We ran HSE06 on La2ZnHg5Si2 (Amm2, No. 38) and found that its computed band gap is 0.0 eV.